Calculated properties

With r²SCAN+U+rVV10, we obtain for monoclinic CuMn3I8 in C2/m a magnetisation of 0.41 T and a spin polarisation at Fermi level of 100 %.
Calculations on triclinic Ni13As2 in P-1 with DFT-r2SCAN yield a magnetisation of 0.47 T and a spin polarisation at Fermi level of -65 %.
With DFT-r2SCAN, we obtain for cubic Ti4Cu2N in Fd-3m a magnetisation of 0.29 T and a spin polarisation at Fermi level of -1 %.
With DFT-r2SCAN, we obtain for orthorhombic Ti2Sn in Cmcm a magnetisation of 0.013 T and a spin polarisation at Fermi level of -37 %.
Calculations on orthorhombic Sr2MnGaTe5 in Cmc21 with r²SCAN+rVV10 yield a magnetisation of 0.16 T and a spin polarisation at Fermi level of 87 %.
With DFT-r2SCAN, we obtain for orthorhombic ScAmSe3 in Cmcm a magnetisation of 0.57 T and a spin polarisation at Fermi level of 95 %.
With DFT-r2SCAN, we obtain for Ce4N2SCl in P2/m a magnetisation of 0.012 T and a spin polarisation at Fermi level of -5 %.
With r²SCAN+U, we obtain for Rb2NaPuOF5 in I4mm a magnetisation of 0.26 T.
With DFT-r2SCAN, we obtain for rhombohedral Mn3FeSi4 in R3 a magnetisation of 0.91 T and a spin polarisation at Fermi level of -53 %.
With r²SCAN+rVV10, we obtain for Mn3Cr3Te8 in R-3m a magnetisation of 0.70 T and a spin polarisation at Fermi level of 100 %.
Calculations on Ra2EuWO6 in Fm-3m with DFT-r2SCAN yield a magnetisation of 0.51 T and a spin polarisation at Fermi level of 99 %.
Calculations on Cs2Pa3OsO12 in R-3m with DFT-r2SCAN yield a magnetisation of 0.034 T and a spin polarisation at Fermi level of 100 %.
With r²SCAN+U+rVV10, we obtain for triclinic HgVCl3 in P-1 a magnetisation of 0.21 T and a spin polarisation at Fermi level of 90 %.
Calculations on MnSe2 in R-3m with r²SCAN+rVV10 yield a magnetisation of 0.54 T and a spin polarisation at Fermi level of 92 %. Experiment gives MnSe2 (P-3m1) a saturation moment per atom of 1.3 μB (monolayer, film, approximate, MBE-grown on GaSe-seeded GaAs).
With r²SCAN+rVV10, we obtain for rhombohedral Ba2Pd2Al in R-3m a magnetisation of 0.056 T and a spin polarisation at Fermi level of 14 %.
With r²SCAN+U, we obtain for triclinic Ca6Co3RhO12 in P-1 a magnetisation of 0.18 T.
Calculations on tetragonal MnCo5Ga2 in I4/mmm with DFT-r2SCAN yield a magnetisation of 1.31 T and a spin polarisation at Fermi level of 41 %.
Calculations on Ti3Co20B6 in Fm-3m with DFT-r2SCAN yield a magnetisation of 0.96 T and a spin polarisation at Fermi level of -24 %. When Ti3Co20B6 (phase not stated) is measured, the saturation moment per atom is 0.469 μB (4.2 K, at 1.8 T).
Calculations on hexagonal SrTiAsO in P63mc with DFT-r2SCAN yield a magnetisation of 0.14 T and a spin polarisation at Fermi level of 96 %.
Calculations on rhombohedral Li4Mn3VS8 in R-3m with DFT-r2SCAN yield a magnetisation of 0.63 T and a spin polarisation at Fermi level of 100 %.
Calculations on Sr3Ag in Cmcm with DFT-r2SCAN yield a magnetisation of 0.009 T and a spin polarisation at Fermi level of 4 %.
With DFT-r2SCAN, we obtain for tetragonal Ba2Rh4Sb3As in P-4m2 a magnetisation of 0.037 T and a spin polarisation at Fermi level of 6 %.
Calculations on Na4Np3VS8 in R-3m with DFT-r2SCAN yield a magnetisation of 0.26 T and a spin polarisation at Fermi level of 99 %.
Calculations on Ni3IrCu2 in Fddd with DFT-r2SCAN yield a magnetisation of 0.46 T and a spin polarisation at Fermi level of -55 %.
Calculations on monoclinic Na2TaCl6 in P21/c with r²SCAN+rVV10 yield a magnetisation of 0.055 T.
With DFT-r2SCAN, we obtain for cubic La4RhAl in F-43m a magnetisation of 0.042 T and a spin polarisation at Fermi level of 33 %.
Calculations on KSn2VF8 in P-1 with r²SCAN+U+rVV10 yield a magnetisation of 0.13 T.
Calculations on monoclinic FeCo5 in C2/m with DFT-r2SCAN yield a magnetisation of 2.17 T and a spin polarisation at Fermi level of -65 %.
With r²SCAN+U, we obtain for BiCoRuO6 in P312 a magnetisation of 0.23 T and a spin polarisation at Fermi level of 85 %.
Calculations on triclinic Na2CoSi4O10 in P-1 with r²SCAN+U yield a magnetisation of 0.16 T.
Calculations on monoclinic C4H14Br2N2NiO6 in P21/c with r²SCAN+U+rVV10 yield a magnetisation of 0.084 T.
Calculations on triclinic TaNi7Pt4 in P-1 with DFT-r2SCAN yield a magnetisation of 0.35 T and a spin polarisation at Fermi level of -54 %.